r2SCAN+U run on IrV₂O₅ (Pmn2₁, #31) finished: density = 7.47 g/cm³, energy above competing phases = 78 meV/atom, states at Fermi level = 0.18 per eV per atom
r2SCAN run on Sr₃Sn₃Bi₄ (P2₁/m, #11), NM calculation finished: formation energy = -0.55 eV per atom